Calculated properties

A pair made of Ga-site Mg and a vacancy on the Ga sublattice (Mg_{Ga}–V_{Ga}) in wurtzite GaN (charge -1, spin 3/2, about C1 symmetry, nucleus: Ga with 4 N at 1.93 to 1.95 Å, 3.85 Å from the atom with the most spin) was studied in r²SCAN on HSE06 geometries (remark: the isotropic part lacks core polarization; in a test radical the isotropic part was over 25% off the all-electron value), where its Fermi contact term for ⁶⁹Ga equals -33.3 MHz and its b(⁶⁹Ga) (axial hf term, A∥ = a + 2b) equals -0.36 MHz.